Simulation summary

Compound & Space group & System & Functional & Remark & Result \\
\hline
P42/mnm MgSb2O6(001) on P3221 SiO2(10-11), fit 3 & - & - & r2SCAN+rVV10 with HSE06 band edges & - & VBM of the film relative to the substrate 0.971 eV; CBM of the film relative to the substrate -3.62 eV \\
monoclinic MoO2(10-1) grown on orthorhombic Ag2SO4(001) & - & - & r2SCAN+rVV10 & - & shortest film–substrate distance 2.19 Å; potential step due to the interface dipole -0.0118 eV \\
cubic ScRh3(100)/orthorhombic Bi2GeO5(100) & - & - & r2SCAN+rVV10 with HSE06 band edges & this method failed a lab check: a barrier's change between two metals on one substrate & Schottky barrier height for electrons 1.06 eV; Schottky barrier height for holes 2.47 eV \\
cubic Nb3Ge(100) grown on orthorhombic MgSiN2(010) & - & - & r2SCAN+rVV10 & this method failed a lab check: work of separation & work of separation 2.82 J m-2 \\
tetragonal InGaAs2(112) [zincblende (110)] grown on tetragonal Bi2O2Se(103) & - & - & r2SCAN+rVV10 & - & work of separation 0.860 J m-2; shortest film–substrate distance 1.90 Å; potential step due to the interface dipole 0.334 eV \\
MnNi5 & Cmmm & - & r2SCAN+rVV10 & - & r2SCAN+rVV10 work of adhesion W_ad with Al(001) 3.87 J m-2; interface energy with Al(001) (r2SCAN+rVV10) -0.16 J m-2; wetting ratio W_ad/2γ with Al(001) (r²SCAN+rVV10) 1.579 \\
Ca on amorphous Al2O3 & - & - & r2SCAN with HSE06 band edges & a learned potential made the glass; doubtful & Schottky barrier height for holes 5.11 eV \\
Pbcn MgNb2O6(110) on Imm2 SrSi6N8(010) & - & - & r2SCAN+rVV10 & - & work of separation 1.51 J m-2; shortest film–substrate distance 1.66 Å; potential step due to the interface dipole -0.316 eV \\
Cmcm SrSn(010) on C2/c SrGeO3(11-1) & - & - & r2SCAN+rVV10 & this method failed a lab check: work of separation & work of separation 0.644 J m-2 \\
interface between silver and rhodium & - & - & DFT-r2SCAN & - & interfacial energy 0.831 J m-2; work of separation W_sep 2.35 J m-2 \\
La2ZnO4 & Pnma & - & DFT-r2SCAN & - & minimum coincidence cell area A_min on Si(111) (misfit ≤ 2%) 128 Å²; strain ε at the optimal simple lattice match with Si(111) 14.1 % \\
tetragonal GdVO4(100)/cubic Xe(111) stack & - & - & r2SCAN+rVV10 with HSE06 band edges & 4f levels left out & VBM of the film relative to the substrate -0.505 eV; CBM of the film relative to the substrate -3.02 eV \\
P-3m1 NiTe2(0001) on Fm-3m Th(111) & - & - & r2SCAN+rVV10 & - & work of separation 1.94 J m-2; shortest film–substrate distance 3.01 Å; ΔΦ (film relative to the substrate) 1.13 eV \\
hexagonal Nb3Se4(10-10) grown on cubic AlAs(110) & - & - & r2SCAN+rVV10 & - & shortest film–substrate distance 2.60 Å; potential step due to the interface dipole -1.26 eV \\
hexagonal Ti2AlN(0001) grown on cubic CoGa(111) & - & - & r2SCAN+rVV10 & - & work of separation 5.04 J m-2; shortest film–substrate distance 2.19 Å; ΔΦ (film relative to the substrate) 0.377 eV \\
tetragonal Nb3Si2(111) grown on cubic K2O(110) & - & - & r2SCAN+rVV10 & - & shortest film–substrate distance 1.88 Å; potential step due to the interface dipole 3.32 eV \\
orthorhombic SiSe2(010) grown on orthorhombic MoO3(100) & - & - & r2SCAN+rVV10 & - & work of separation 0.136 J m-2; shortest film–substrate distance 3.14 Å; potential step due to the interface dipole -0.751 eV \\
tetragonal GeO2(100)/orthorhombic SiS2(010) stack & - & - & r2SCAN+rVV10 with HSE06 band edges & - & VBM of the film relative to the substrate -2.59 eV; CBM of the film relative to the substrate -2.72 eV \\
CaCu2O2 & I41/amd & (100) surface & DFT-r2SCAN & may be polar & surface formation energy 0.98 J m-2 \\
monoclinic V2O5(001) grown on cubic Ge(111) & - & - & r2SCAN+rVV10 & - & work of separation 1.29 J m-2; shortest film–substrate distance 1.87 Å; potential step due to the interface dipole 1.93 eV \\
P42/mnm TaO2(110) on Fm-3m Fe3Al(111) & - & - & r2SCAN+rVV10 & - & work of separation 2.15 J m-2; shortest film–substrate distance 1.94 Å; ΔΦ (film relative to the substrate) 1.18 eV \\
Pm-3n V3Sb(110) on P-3m1 TiTe2(0001) & - & - & r2SCAN+rVV10 & - & work of separation 2.37 J m-2; shortest film–substrate distance 2.56 Å; ΔΦ (film relative to the substrate) -1.16 eV \\
hexagonal WSe2(0001) grown on trigonal HfS2(0001) & - & - & r2SCAN+rVV10 & - & work of separation 0.303 J m-2; shortest film–substrate distance 3.49 Å; potential step due to the interface dipole -0.216 eV \\
ZrNCl/W0.25Mo0.75S2 van der Waals heterostructure & - & - & r2SCAN+rVV10 with HSE06 band edges & - & CBM of the top layer relative to the bottom layer -0.427 eV \\